W₂Ta₂Se₅Te₃ in P3m1, -2.25% isotropic strain within the (0001) plane; PBE+D3(BJ); lattice constant a: 3.331 Å; lattice constant c: 26.66 Å; density: 9.773 g/cm³; mean distance to the nearest neighbour: 2.629 Å; shortest distance from Se to its first shell of neighbours: 2.536 Å; longest distance from Se to its first shell of neighbours: 2.575 Å
MnS₂ in Pa3̄, -0.75% [111] uniaxial strain; GGA-PBEsol; lattice constant a: 5.431 Å; density: 4.936 g/cm³; mean distance to the nearest neighbour: 2.251 Å; shortest distance from Mn to its first shell of neighbours: 2.256 Å; longest distance from Mn to its first shell of neighbours: 2.268 Å; mean transverse strain: 0.217 %; vs measured: unstrained MnS2 (pyrite type (C2), Pa-3): density 3.465 g/cm³
Co₃Ti₃GeSi₂ in P6̄2m, -1.6% isotropic strain within the (0001) plane; GGA-PBE; lattice constant a: 5.953 Å; lattice constant c: 3.833 Å; density: 6.341 g/cm³; mean distance to the nearest neighbour: 2.403 Å; shortest distance from Ge to its first shell of neighbours: 2.414 Å; longest distance from Ge to its first shell of neighbours: 2.656 Å
SnGeSi6O16 in C2, +1% biaxial strain in the (010) plane; GGA-PBEsol; lattice constant a: 16.02 Å; lattice constant b: 7.126 Å; lattice constant c: 7.229 Å; density: 2.769 g/cm³; mean distance to the nearest neighbour: 1.651 Å; shortest distance from O to its first shell of neighbours: 1.629 Å
Sn₄LiNaAs₄ in P2/m, -0.8% isotropic strain within the (001) plane; r2SCAN meta-GGA; lattice constant a: 6.913 Å; lattice constant b: 3.966 Å; lattice constant c: 9.266 Å; density: 5.404 g/cm³; mean distance to the nearest neighbour: 2.731 Å; shortest distance from As to its first shell of neighbours: 2.670 Å
MnTa₄S₈ in P6₃/mmc, +2.4% isotropic strain within the (0001) plane; GGA-PBE; lattice constant a: 6.844 Å; lattice constant c: 12.36 Å; density: 6.856 g/cm³; mean distance to the nearest neighbour: 2.496 Å; shortest distance from S to its first shell of neighbours: 2.470 Å; longest distance from S to its first shell of neighbours: 2.528 Å
TiSiC₂ in P6₃mc; GGA-PBEsol; lattice constant a: 3.221 Å; lattice constant c: 10.29 Å; density: 3.591 g/cm³; mean distance to the nearest neighbour: 1.913 Å
MgSiAs₂ in Pna2₁; GGA-PBEsol; lattice constant a: 6.838 Å; lattice constant b: 8.332 Å; lattice constant c: 6.596 Å; density: 3.575 g/cm³; mean distance to the nearest neighbour: 2.412 Å
24R-SiC in R3m; GGA-PBE; lattice constant a: 3.095 Å; lattice constant c: 60.73 Å; density: 3.171 g/cm³; mean distance to the nearest neighbour: 1.895 Å; shortest distance from Si to its first shell of neighbours: 1.894 Å; longest distance from Si to its first shell of neighbours: 1.903 Å; vs measured: a = 3.08, c = 68 Å (27R); SiC (4-layer polytype, P63mc): density 3.21 g/cm³ (ceramic, sintered, mixed 4H/6H, powder with 0.6 wt% O)
OsFeSr₂O₆ in Fm3̄m; GGA-PBE; lattice constant a: 7.940 Å; density: 6.865 g/cm³; mean distance to the nearest neighbour: 2.128 Å; shortest distance from Sr to its first shell of neighbours: 2.807 Å; longest distance from Sr to its first shell of neighbours: 2.807 Å
WSiC₂ in P6₃mc, -2% isotropic strain within the (0001) plane; GGA-PBE; lattice constant a: 3.046 Å; lattice constant c: 11.37 Å; density: 8.575 g/cm³; mean distance to the nearest neighbour: 1.921 Å; shortest distance from Si to its first shell of neighbours: 1.852 Å; longest distance from Si to its first shell of neighbours: 1.955 Å
SnZnTa₂ in Pmmm; GGA-PBE; lattice constant a: 2.915 Å; lattice constant b: 4.326 Å; lattice constant c: 5.766 Å; density: 12.47 g/cm³; mean distance to the nearest neighbour: 2.832 Å; shortest distance from Ta to its first shell of neighbours: 2.781 Å